Simulation summary

compound	system	method	remark	activation energy relative to the separately adsorbed reactants [eV]
reaction Mo(CH2CHCH2)Cp(CO)2* + H* → MoCp(CO)2* + CH3CHCH2* on Mo(110) precovered with 11.4 H per nm²	slab area 1.75 × 10⁻¹⁴ cm² per cell	r2SCAN+rVV10//rev-vdW-DF2	the same calculation in rev-vdW-DF2 missed its lab check on clean surfaces' barriers; an adsorbed state may be short-lived; the path may rise further; only an estimate, as no saddle converged	2.53
cyclo[CCH2CH2CH(O)CHCH2CH2CH]* + O* → cyclo[CCH(O)CH2CH2CCHCH2CH2]* + OH* on Ru(0001)	-	rev-vdW-DF2	this method missed its lab check	1.37